Calculated properties

## monoclinic Sc₂O₃ (C2/m)
DFT-PBEsol results
shortest nearest-neighbor distance: 1.990 angstrom